Simulation summary

Crystal	Case	Theory	Remark	Result
interstitial O near the interface of Al2O3 on cation-terminated In0.5Ga0.5As(001)	0.7 Å into the In0.5Ga0.5As from interface 2, the lower cation-terminated (001) face of In0.5Ga0.5As against Al2O3, bonded to 1 Al + 1 Ga + 1 In at charge 0, bonded to 1 Al + 1 Ga at charge -2	DFT-r2SCAN	one site in one model; the defect moves or rebonds away from this site; not converged with the cell's size; the same calculation in HSE06 missed its lab check	effective correlation energy U (charge -1) -0.95 eV
interstitial Ga near the a-SiO2/a-InGaZnO4 interface in structure model 2	depth of 2.3 Å in amorphous SiO2 from interface 2, 5 O neighbor(s) in charge state +3, 1 O neighbor(s) in charge state +1	DFT-HSE06	one site in one model; not converged with the cell's size; an unsure charge correction; its depth differs with its charge; this method missed its lab check	effective correlation energy U (charge +2) -2.17 eV
an Al vacancy near the interface of SiO2 on the polar faces of Al0.25Ga0.75N	3.1 Å into the Al0.25Ga0.75N from interface 1, the metal face, (0001), of Al0.25Ga0.75N against SiO2, at a site bonded to 4 N	DFT-r2SCAN	one site in one model; includes a wider rearrangement of the stack; not converged with the cell's size; the same calculation in HSE06 missed its lab check	effective correlation energy U (charge -2) 0.33 eV
C interstitial near the interface of SiO2 on the (0001) and (000-1) faces of 4H-SiC, model 3	depth 1.3 Å in the amorphous SiO2 from interface 1 with the Si-face (0001) 4H-SiC, bonds to 1 O and 1 Si when charged +2, to 1 O and 2 Si when charged -2	DFT-HSE06	one site in one model; includes a wider rearrangement of the stack; this method missed its lab check	effective correlation energy U (charge +1) 0.48 eV; effective correlation energy U (charge 0) 2.62 eV; effective correlation energy U (charge -1) 0.43 eV